DFT results

KNa5H6 in C2/m, No. 12 by r2SCAN shifted to the HSE06 gap → static index of refraction (electronic only) 1.65, high-frequency dielectric constant 2.71, refractive index at 589 nm 1.70, birefringence in the long-wavelength limit 0.004, birefringence Δn at 589 nm 0.005, Abbe number 18